Sn3PbO8 (Pm), -2% biaxial strain in the (001) plane by DFT-PBEsol -> volume per atom 12.1 Å³/atom
HgZnSSe (P3m1, #156), (10$\bar{1}$0)-plane biaxial strain: -4.5%, cell clamped out of plane by MACE-MPA-0+D3(BJ) (machine-learned potential) -> lowest zone-center optical phonon frequency (negative if imaginary) 20.32 cm-1